Computed values

We ran HISS on a regular Si-Si bond near the SiO$_{2}$/relaxed Si$_{0.25}$Ge$_{0.75}$(001) interface (0.7 Å into the Si0.25Ge0.75 from interface 2, total charge 0, reaction: Si-Si + H2O → Si-OH + H-Si) (remark: one path at one site in one model; the bonds that change differ from those named; not checked against measurements) and found that its E$_{TS}$ relative to neutral site + H$_{2}$O(g) is 2.23 eV and its energy change from the isolated neutral site and gaseous H$_{2}$O to the final state is 0.49 eV.
When a regular Al-O bond near the interface of Al2O3 on Si(001) (1.8 Å into the amorphous Al2O3 from interface 1, the upper (001) face of Si against Al2O3, total charge 0, reaction: Al-O + H2O → Al-OH + H-O) is calculated with DFT-r2SCAN (remark: one path at one site in one model; an end point may not be fully relaxed; more than one step, with one saddle converged; not checked against measurements), the E$_{TS}$ relative to neutral site + H$_{2}$O(g) is 0.36 eV.
When a regular C-O bond near the SiO$_{2}$/4H-SiC(1-100) interface (0.4 Å into the amorphous SiO2 from interface 1, total charge 0, reaction: C-O + H2O → C-OH + H-O) is calculated with DFT-HSE06 (remark: one path at one site in one model; may include a change elsewhere in the stack; more than one step, with one saddle converged; not checked against measurements), the E$_{TS}$ relative to neutral site + H$_{2}$O(g) is 2.77 eV.
When a regular Hf-O bond near the interface of orthorhombic Hf0.5Zr0.5O2(100) on amorphous Al2O3 (0.0 Å into the amorphous Al2O3 from interface 1, total charge 0, reaction: among the atoms of Hf-O + H2O, a step that breaks Al-O, Al-O, Al-O and O-H and forms Zr-O, Hf-O, Al-O, Al-O, Al-O and O-H) is calculated with DFT-HSE06 (remark: one path at one site in one model; a more direct path may be much lower; more than one step, with one saddle converged; not checked against measurements), the E$_{TS}$ relative to neutral site + H$_{2}$O(g) is 1.15 eV.
When an ordinary Si-O bond near the interface of Si$_{4}$O$_{5}$N$_{2}$ with Si(001) (1.4 Å into the amorphous Si4O5N2 from interface 1, total charge 0, reaction: among the atoms of Si-O + H2O, a step that breaks O-H and forms Si-O and O-H) is calculated with r²SCAN+rVV10 (remark: one path at one site in one model; a more direct path may be much lower; not checked against measurements), the E$_{TS}$ relative to neutral site + H$_{2}$O(g) is 1.37 eV.